Computed values

When trigonal W₂MoO₆ (space group P3m1, #156) is calculated with rVV10, the K0 is 110 GPa.
We ran PET-OMat-S (machine-learned potential) on Ni5Cd4Ga (space group P4/m) and found that its K0 is 113 GPa.
When half-Heusler LuAuSn is calculated with PBE, the K0 is 84 GPa.
When InAsAl2P4 (space group P3m1) is calculated with GFN1-xTB (tight binding), the K0 is 67 GPa.
We ran PET-OMat-S (machine-learned potential) on cubic V₂WTa (space group Fm-3m, #225) and found that its K0 is 201 GPa.
We ran PET-OMAD-S (machine-learned potential) on orthorhombic Nb₅MoN₆ (space group Amm2, #38) and found that its K0 is 302 GPa.
When rhombohedral ordered Ga₀.₇₅Sc₀.₁₂₅In₀.₁₂₅N (space group R-3m, #166) is calculated with SevenNet-0+D3(BJ) (machine-learned potential), the K0 is 205 GPa.
We ran MACE-MPA-0 (machine-learned potential) on In5PAs4 (space group I-4m2) and found that its K0 is 56 GPa.
We ran MACE-MPA-0 (machine-learned potential) on trigonal PtCu₅ (space group P-3m1, #164) and found that its K0 is 153 GPa.
When A15 Ta₃Sn is calculated with r2SCAN, the K0 is 191 GPa.
When Ge3C (space group P-4m2) is calculated with PET-OMAD-S (machine-learned potential), the K0 is 103 GPa.
We ran PET-OMat-S (machine-learned potential) on Cs3Mn2CrF12 (space group Amm2) and found that its K0 is 27 GPa.